Calculated properties

According to PBEsol ΔSCF on r2SCAN+rVV10 geometries, a surface Si atom (bonded to 4 Si; 2.9 Å below the surface's top heavy atom; one of 8 alike) of Si(100)-(2×1), with one NH2 and one H on each dimer, and every NH2 on the same side of the row has a Si 2p3/2 BE (vs. E_vac, one-point calibration to experiment) of 103.26 eV and a ΔBE(Si 2p3/2) vs. the substrate peak of -0.12 eV. At the HSE06 ΔSCF on r2SCAN+rVV10 geometries level, a surface Si atom (bonded to F and 3 O, and to N of the adsorbate; 1.2 Å below the adsorbate-free surface's top heavy atom) beside intact adsorbed pyridine on α-cristobalite SiO₂(101) at a surface fluorine coverage of 4.9 nm⁻² (areal coverage of 0.61 per square nanometer) (remark: its lab check passed, but had no case like this) shows a binding energy E_b of the silicon 2p3/2 level with respect to the vacuum level of the surface without adsorbates (calibrated to one measured line) of 109.76 eV and a ΔBE(Si 2p3/2) vs. the substrate peak of -0.09 eV.